Calculated properties

Ag6 Mg1 (space group No. 139) by DFT-PBEsol -> V/N 17 Å³/atom